Calculations on Ag<sub>2</sub>HgSe<sub>4</sub>Si (Pmn2<sub>1</sub>, orthorhombic) with SevenNet-0 (machine-learned potential) yield a VRH shear modulus G of 9.40 GPa, an aggregate Young's modulus Y (VRH) of 26.31 GPa, a Hill-averaged Poisson ratio of 0.399, a speed of sound (longitudinal, polycrystalline) of 3.088 km s⁻¹, a polycrystalline shear wave velocity of 1.265 km s⁻¹ and an elastic Debye temperature θ<sub>D</sub> of 142.3 K.